r2SCAN gives GaNi<sub>3</sub>Mg<sub>2</sub> (space group No. 166) (+4.5% axial strain in the [1-100] direction) a density of electronic states g(E) within roughly 0.2 eV on either side of the Fermi level of 0.435 states/eV per atom. PBEsol predicts that NbLiCl<sub>3</sub> (space group No. 194) (remark: doubtful) has a density of electronic states g(E) within roughly 0.2 eV on either side of the Fermi level of 0.465 states/eV per atom. PBEsol predicts that WTi (space group No. 221) (ε = +2.4% along [111], all other strain components zero) has a density of electronic states g(E) within roughly 0.2 eV on either side of the Fermi level of 1.663 states/eV per atom, a ⟨v<sub>F</sub>⟩ of 4.467 10⁵ m/s, an E(ε) − E(0) of 8.134 meV/atom and a uniaxial stress (tension positive) of 6.517 GPa. PBE predicts that NbVO<sub>4</sub> (space group No. 119) ((001) biaxial strain, ε = -1%) has a density of electronic states g(E) within roughly 0.2 eV on either side of the Fermi level of 0.464 states/eV per atom, a spin polarization near the Fermi level of 87.79 % and a max. atomic spin moment m<sub>s</sub> of 1.643 μB.